compound; space group; system; method; remark; substitution energy E_sub [eV]
Laves phase RbBi2; -; point defect In_{Bi}, 1 in 16; PET-OMAD-S (machine-learned potential); -; 0.2
Ta2VSi2; P4/mbm; Cr substituting for V, 1 in 6; PBEsol; doubtful; 0.7